Computed values

Formula & Symmetry & Case & Functional & Remark & Result & experiment \\
\hline
IrCo3Ni2 & P-3m1, trigonal & (10-10)-oriented surface, d_slab = 8.8 Å & vdW-DF-C09 & - & N(E) within ~0.2 eV of E_F 1.329 states/eV per atom; DOS spin polarization near E_F -51.06 %; max. atomic spin moment m_s 1.868 Bohr magnetons & - \\
stannite Cu2CdSnTe4 & - & zinc on the copper site (Zn_Cu), on 1 of 8 sublattice sites & SevenNet-l3i5 (machine-learned potential) & - & substitution energy -0.62 eV & - \\
HfMoN2 & P-6m2, hexagonal & - & PET-OMat-S (machine-learned potential) & - & bulk modulus K 250 GPa & - \\
AuNiPdSn & P3m1, trigonal & (11-20)-oriented surface, d_slab = 6.0 Å & PBEsol & - & mean nearest-neighbour distance 2.505 Å; film thickness measured between the outermost atomic centers 4.477 Å; shortest interatomic distance 2.443 Å & - \\
Zr2AlRu3 & P-3m1, trigonal & - & MACE-MPA-0 (machine-learned potential) & - & formation energy -0.69 eV/atom & - \\
MgZnO2 & R-3m & - & r2SCAN & - & unit-cell edge length a 2.997 Å; unit cell dimension c 29.33 Å & - \\
SrGa4 & I4/mmm & - & PBE & - & N(E) within ~0.2 eV of E_F 0.208 states/eV per atom & - \\
ThSbTe & P4/nmm, tetragonal & (100)-oriented surface, d_slab = 6.6 Å & PBEsol & - & N(E) within ~0.2 eV of E_F 0.486 states/eV per atom & - \\
hcp Cu & P63/mmc & (0001) surface, 16.6 Å film & LDA & - & N(E) within ~0.2 eV of E_F 0.313 states/eV per atom & - \\
chalcopyrite MgSnP2 & - & (110)-oriented surface, d_slab = 8.4 Å & revTPSS & - & electron affinity 4.30 eV & - \\
Sn2GeSe6 & C2/m, monoclinic & - & r²SCAN+D3(BJ) & - & average spacing between adjacent layers 6.171 Å & - \\
niobium iron antimonide half-Heusler & - & zirconium on the niobium site (Zr_Nb), 12.5% Zr-doped & PBE & doubtful & net magnetic moment of the simulation cell (spin only) 0.407 Bohr magnetons; max. atomic spin moment m_s 0.082 Bohr magnetons & - \\
Ge2Si3 & Imm2 & neutral Si vacancy (site 1 of 6), 30-atom cell, Ge-rich & r²SCAN+rVV10 & - & formation enthalpy 3.89 eV & - \\
SnSiO4 & P-42_1m, tetragonal & - & HSE06@PBE & - & calculated E_gap 4.18 eV & - \\
InGaAl2N4 & I-4, tetragonal & (100)-oriented surface, d_slab = 4.5 Å & PBE0@PBE & - & electron affinity 2.97 eV & - \\
alpha-quartz-type beryllium difluoride & - & (0001)-oriented surface, d_slab = 7.0 Å & LDA & - & electron affinity 2.48 eV & - \\
Rb2Li2SeS & P2_1/m, monoclinic & - & r2SCAN & - & unit-cell edge length a 7.404 Å; lattice parameter b 4.502 Å; unit cell dimension c 9.008 Å & - \\
rock-salt silver monochloride & - & (110)-oriented surface, d_slab = 3.8 Å & HSE06 & - & valence band maximum below the vacuum level 7.01 eV & AgCl (Fm-3m): ionisation energy 7.55 eV (UPS) \\
MoSeTe & P-6m2, hexagonal & neutral tellurium monovacancy (V_Te), 24-atom supercell, elemental reference states & PET-OMAD-S (machine-learned potential) & doubtful: it includes the strain energy of another functional's geometry & formation enthalpy 2.49 eV & - \\
PdNiGeSi & Pmc2_1, orthorhombic & platinum on the nickel site (Pt_Ni), on 1 of 8 sublattice sites & SevenNet-0 (machine-learned potential) & - & substitution energy -0.16 eV & - \\
delafossite silver indium oxide & R-3m, rhombohedral & neutral fluorine interstitial (F_i), 28-atom supercell, elemental reference states & PBE & - & formation enthalpy -1.09 eV & - \\
NaLi3V4O12 & C2, monoclinic & - & PBE & - & formation energy -2.35 eV/atom & - \\
Ge3C & P3m1, trigonal & - & LDA & - & unit-cell edge length a 3.554 Å; unit cell dimension c 6.072 Å & - \\
cubic scandium(III) nitride & - & neutral nitrogen monovacancy (V_N), 32-atom host supercell, Sc-rich regime & LDA & doubtful: it includes the strain energy of another functional's geometry & formation enthalpy -0.70 eV & - \\
Al2PAs & R3m, rhombohedral & - & HSE06+D3(BJ) & - & calculated E_gap 2.12 eV & - \\
TaNbSi4 & P2, monoclinic & - & PBE & - & N(E) within ~0.4 eV of E_F 0.300 states/eV per atom & - \\
ilmenite cadmium metatitanate & R-3, rhombohedral & (10-11)-oriented surface, d_slab = 17.3 Å & revPBE & - & valence band maximum below the vacuum level 5.75 eV & - \\
Si3CGe2 & Imm2, orthorhombic & (100)-oriented surface, d_slab = 7.3 Å & PBE & - & mean nearest-neighbour distance 2.041 Å; film thickness measured between the outermost atomic centers 6.198 Å; shortest interatomic distance 1.803 Å & - \\
ScTaPt2 & Amm2 & - & PBE & doubtful: it includes the strain energy of another functional's geometry & formation energy -0.89 eV/atom & - \\
Sn2SiGeO8 & Immm & - & PBEsol & - & static dielectric constant κ 13.4 & - \\
BN & P-6m2 & neutral B interstitial, 48-atom cell & LDA & - & net magnetic moment of the simulation cell (spin only) 1 Bohr magnetons; max. atomic spin moment m_s 0.317 Bohr magnetons & - \\
PtSeTe & P3m1, trigonal & neutral platinum on the selenium site (Pt_Se), simulation box of 27 atoms & PBEsol & - & N(E) within ~0.4 eV of E_F 0.302 states/eV per atom & - \\